Computed values

| Crystal | System | Method | Remark | r<sub>min</sub>(Sc-C), measured from the antisite atom [Å] | r<sub>min</sub>(Sc-Al), measured from the antisite atom [Å] | d<sub>min</sub>(Sc-Sc) from the antisite atom [Å] | AIM charge of the Sc antisite [e] | Hirshfeld magnetic moment of the Sc antisite [μB] | Atomic volume of the Sc antisite from Voronoi tessellation [Å³] |
|---|---|---|---|---|---|---|---|---|---|
| Sc substituting for Al at the coincidence interface of Al3Sc(111) with two sheets of graphene | most stable site, one antisite atom per 0.87 nm², matched at 3:16 surface cells, rotated by 30°, graphene strained by 1.8% and 1.8% | r2SCAN+rVV10 | an idealized interface, with no sites tried inside the graphene | 2.68 | 3.11 | 3.19 | 1.30 | 0.44 | 21.0 |